First-principles data

compound & system & theory & remark & result \\
\hline
unsupported (010) nanosheet comprising 6 cationic layers of m-HfO2 (P21/c) & 26 Å² surface cell, 1 HF added to each of the top and bottom faces & r2SCAN+rVV10 & not checked against measurements; sensitive to the arrangement of H; the k-mesh can miss a band edge & electron affinity (EA) based on the bulk conduction band edge, averaged over the top and bottom surfaces 3.32 eV \\
a free-standing (-101) film of 8 cation layers cut from monoclinic (P21/c) Hf0.5Zr0.5O2 & Hf and Zr in alternate planes, with 1 × (O replaced by 2 Cl) on each face per 35 Å² cell & r2SCAN+rVV10 & not checked against measurements; the k-mesh can miss a band edge & electron affinity (EA) based on the bulk conduction band edge, averaged over the top and bottom surfaces 4.72 eV \\
free-standing (111) slab of polar orthorhombic (Pca21) ZrO2 with 5 cation layers & polarization along c, 1 Cl⁻ adsorbed on the positive surface and 1 H⁺ on the negative surface per 46 Å² cell & r2SCAN+rVV10 & not checked against measurements; sensitive to the arrangement of H; the k-mesh can miss a band edge & Eea relative to the bulk conduction-band edge (positively polarised face) 3.36 eV; electron affinity (EA) based on the bulk conduction band edge, on the face with negative polarisation charge 2.09 eV \\
unsupported ultrathin film of rutile-phase TiO2 (P42/mnm) consisting of 8 cation planes parallel to (110) & bare surfaces & one-shot HSE06 on r2SCAN+rVV10 orbitals and geometries & not checked against measurements; one-shot gaps come out too wide in this compound; the k-mesh can miss a band edge & electron affinity (EA) based on the bulk conduction band edge, averaged over the top and bottom surfaces 4.35 eV \\